First-principles data

| Formula | Case | Method | Remark | Result |
|---|---|---|---|---|
| CH4 adsorbed on an amorphous SiO2 surface carrying 4.1 F per nm² | coverage 0.69 × 10¹⁴ cm⁻², molecular state | ωB97M-V//r2SCAN+rVV10 | not checked against measurements; one small patch, and a learned potential made the glass; the surface is metastable, as it has a lower form | adsorption energy (negative if bound) -0.22 eV |
| InGaZnO4 (amorphous) | In atom (bonded to 5 O; to 6 O without the defect; 2.75 Å from the defect) at an O vacancy holding one H (charge -1; as H on metal; the missing O was bonded to 1 In and 3 Ga; nearest metals Ga at 2.0 Å, Ga at 2.2 Å, Ga at 2.5 Å, In at 2.5 Å and In at 2.9 Å) | LAK on r2SCAN geometries | such values missed their lab check, which had only other elements; a learned potential made the glass; metals trap two of the electrons, and in HSE06 such forms are almost never as stable as charge +1 | ¹¹⁵In quadrupolar coupling constant C_Q 306 MHz |